Computed values

tetragonal Cu2PtMn in P4/mmm, #123, Co dopant on a Pt site, substituted fraction x = 1/8 by PBEsol → substitution energy E_sub 1.1 eV